r2SCAN-L gives a neutral vacancy on the Ti sublattice (V_Ti) in Ti₂MoAu (Fm3̄m) (relative to the pure elements, supercell of 32 atoms) (remark: doubtful: it includes the strain energy of another functional's geometry) a formation enthalpy of 2.25 eV.
r2SCAN+SOC gives Zr on the Hf site (Zr_Hf) in K₂HfPoO₆ (Fm3̄m) (substitution level 1/4) a calculated widest DOS gap near the Fermi level EF of 1.838 eV and a calculated HOMO-LUMO energy gap ΔEHL of 1.082 eV.
r²SCAN gives the (10-11) surface of YTi6Sn4 (R-3m) (9.6 Å film) a mean nearest-neighbour distance of 2.803 angstrom, a slab thickness between the outermost nuclei of 8.033 angstrom and a shortest interatomic distance of 2.745 angstrom.
r²SCAN predicts that a neutral vacancy on the Al sublattice (V_Al) (site 1 of 2) in RuRh₂NiAl₄ (Amm2) (supercell of 32 atoms) has a DOS within ~0.4 eV of EF of 0.205 states/eV per atom.
HSE06+D3(BJ) predicts that Zn₂Ga₄SeS₇ (Pm) has a calculated electronic band gap of 0.72 eV.
HSE06 predicts that neutral N in an interstitial position (Nᵢ) in Mg₃Ir₂PtIn₃ (P6̄2m) (supercell of 27 atoms) has a DOS within ~0.4 eV of EF of 0.331 states/eV per atom.
r²SCAN gives Ca substituting for Cu in Cu2CdSiS4 (Pmn21) (1 in 8) an energy of substitution of -1.16 eV.
MACE-MPA-0 (machine-learned potential) predicts that Sc4Pd2CuIn (R-3m) has a formation energy from the elements of -0.60 eV atom⁻¹.
r²SCAN gives YPd₂Sn(101̄0) (P6₃/mmc) (11.8 Å thick film) a surface formation energy of 1.50 J/m².
r²SCAN predicts that ZrGe(001) (Pnma) (10.7 Å thick film) has a mean nearest-neighbour distance of 2.715 angstrom, a slab thickness between the outermost nuclei of 9.232 angstrom and a shortest interatomic distance of 2.632 angstrom.
r2SCAN+rVV10 gives Ag on the Ir site (Ag_Ir) in IrIn₆ (P4/mmm) (substitution level 1/4) (remark: doubtful) an energy of substitution of 0.77 eV.
r²SCAN gives Nb₂MnIr₃ (P2/m) a lattice parameter a of 4.007 angstrom, a b lattice parameter of 3.767 angstrom, a unit-cell edge length c of 6.351 angstrom, a ρ of 14.92 g/cm^3, a mean nearest-neighbour distance of 2.721 angstrom and an average bond length from Mn to its 12 closest atoms of 2.759 angstrom.